compound  symmetry  case  experimental value  theory  remark  result
Mg1 N5 Ti4 (010) surface  Immm, no. 71  slab thickness = 8.4 Å  -  GGA-PBEsol  -  surface energy per unit area 1.3 J m⁻²
Al1 Ga4 La5  P4/mmm, no. 123  -  -  optB88-vdW  -  N(E) within ~0.2 eV of E_F 0.561 states/eV per atom
Ru1 Sb1 U1  P-62m, no. 189  Ir_Ru (next to 3 Sb and 6 U), site fraction 1/9  -  r²SCAN  doubtful: it includes the strain energy of another functional's geometry  ΔE_sub -0.5 eV
BaCaAu2As2  P-3m1  (11-20) surface, 6.7 Å film  -  HSE  -  E_vac − E_CBM 3.8 eV
Pd9 W1 Zn2  P4/mmm, no. 123  Ni_Pd (site 2 of 4), site fraction 1/36  -  GGA-PBEsol  -  ΔE_sub 0.4 eV
orpiment (As2S3)  -  Cd_As (site 2 of 2), site fraction 1/16  -  rVV10  -  total magnetic moment per cell 1 μB; largest local magnetic moment (spin contribution) 0.259 μB
F8 Mg2 Ni1 Zn1  P-1, no. 2  -  -  TPSS  -  largest local magnetic moment (spin contribution) 1.718 μB
Ca1 O8 W2 Zn1  I-4, no. 82  -  -  GGA-PBEsol  -  volume per atom 12 Å³/atom
Co4 Nb1 Zr1  F-43m, no. 216  Ta_Zr, site fraction 1/4  -  r²SCAN  -  ΔE_sub 0.0 eV
TaV3Ga2C2  P3m1  -  -  PBEsol+DMFT  -  maximum PM-phase persistent d-shell moment 0.212 μB; highest instantaneous on-site magnetic moment of the d electrons 1.802 μB
Pt2 Ti3 V3  R32, no. 155  -  -  GGA-PBEsol  -  N(E) within ~0.4 eV of E_F 0.871 states/eV per atom; VRH shear modulus G 105.5 GPa; VRH Young's modulus 270.4 GPa; max. Γ phonon freq. (computed cell) 356.6 cm^-1; enthalpy of mixing ΔH_mix from the Pm-3n end members Ti3Pt and V3Pt -22.72 meV atom⁻¹; VRH Poisson's ratio 0.281
Gd1 Pd1 Tl1 (10-10) surface  P-62m, no. 189  slab thickness = 6.7 Å  -  GGA-PBEsol  -  N(E) within ~0.2 eV of E_F 1.487 states/eV per atom; spin polarization P close to the Fermi level -33.75 %; largest local magnetic moment (spin contribution) 6.979 μB
CrFeSi  F-43m  (110) surface, 9.4 Å film  -  r²SCAN  -  work function φ 4.6 eV
Mg1 Pt2 Y1 (110) surface  Fm-3m, no. 225  slab thickness = 4.7 Å  -  mBEEF  doubtful: it includes the strain energy of another functional's geometry  surface energy per unit area 1.0 J m⁻²
In1 Pt2 U2 (100) surface  P4/mbm, no. 127  slab thickness = 11.5 Å  bulk In1 Pt2 U2 (U3Si2 type, P4/mbm): band gap = 0 eV (a metal, no gap)  PBEsol+D3(BJ)-ATM  not the ground state  theoretical energy gap 0.0 eV
Zn4S3Te  R3m  neutral Zn vacancy (site 4 of 4), 32-atom cell, from the pure elements  -  DFT-LDA  doubtful: it includes the strain energy of another functional's geometry  defect formation energy 3.0 eV